Simulation summary

1. CdAlIO6 [P-31c], calculated at 300 K: DFT (r2SCAN) lattice thermal conductivity within one 100 nm grain (a) 6.8 W/(m K), lattice thermal conductivity within one 100 nm grain (b) 6.8 W/(m K), lattice thermal conductivity within one 100 nm grain (c) 3.4 W/(m K)
2. stillwellite-type calcium borophosphate: DFT (r2SCAN) powder d 0.15 pm/V, largest d with pump and harmonic polarised alike 0.22 pm/V, Miller ratio 0.026 pm/V